Simulation summary

## RbCu3S2 (C2/m), element: Cu, temperature: 600, vacancies: 0
PET-MAD, by classical dynamics results
activation energy of copper self-diffusion in the pristine crystal from universal-potential molecular dynamics: 0.25 eV

## TlCu3Se2 (C2/m), element: Cu, temperature: 600, vacancies: 0
PET-MAD, by classical dynamics results
remark: the mean slope of a curved Arrhenius plot
activation energy of copper self-diffusion in the pristine crystal from universal-potential molecular dynamics: 0.50 eV

## CuNb2PS2 (P63mc), element: Cu, temperature: 600, vacancies: 0
PET-MAD, by classical dynamics results
activation energy of copper self-diffusion in the pristine crystal from universal-potential molecular dynamics: 0.44 eV